With r2SCAN+rVV10, we obtain for half-Heusler ZrFeTe a density of 8.29 g/cc, an energy relative to competing phases of 246 meV/atom and a cohesive energy (E_coh) of 4.94 eV/atom.
With r2SCANh, we obtain for a neutral O vacancy in CaY2Co2Si3O12 [I41/acd] (O-rich) a ΔEf of 6.10 eV.
Calculations on the (001) face of FeBi3O7 [No. 4] with r2SCAN+U+rVV10 yield an E_surf of 0.65 J m⁻².
Calculations on HfTi4Re3Cd2 [P4mm] with r2SCAN+rVV10 (remark: the magnetic order is undecided) yield a maximum atomic magnetic moment μ_max of 0.46 μ_B, a net magnetization of 0.09 T, a magnitude of the spin polarisation of the Fermi-level density of states of 23 % and an energy of the lowest non-ferromagnetic order relative to the ferromagnetic state of 0.2 meV per magnetic atom.
With PBEsol, we obtain for Sn2AuZr6 [No. 189] a net spin moment of 0.00 μB/atom.
Calculations on MoVCuS4 [No. 14] with r2SCAN yield an atomic volume of 16.6 A^3/atom.
With HSE06, we obtain for ordered Hf0.75Zr0.25O2 [No. 121] a theoretical minimum direct energy gap of 6.19 eV.
With r2SCAN, we obtain for Nb2Ca4O9 [No. 14] a theoretical Eg of 3.90 eV.
With r2SCAN, we obtain for Ba5Bi2O9Cl2 [P63/mmc] a density of 5.41 g/cc, an energy relative to competing phases of 10 meV/atom and a cohesive energy (E_coh) of 4.66 eV/atom.
With HSE06, we obtain for BaCu6HgIn6O14 [R-3] a theoretical minimum direct energy gap of 1.93 eV, a density of 6.59 g/cc and an energy relative to competing phases of 52 meV/atom.
Calculations on W6TaMnSe16 [No. 38] with r2SCAN yield a density of 8.24 g/cc, an energy relative to competing phases of 47 meV/atom and a cohesive energy (E_coh) of 4.76 eV/atom.
With r2SCAN, we obtain for NaTeOF5 [No. 1] a density of 3.63 g/cc, an energy relative to competing phases of 17 meV/atom and a cohesive energy (E_coh) of 3.51 eV/atom.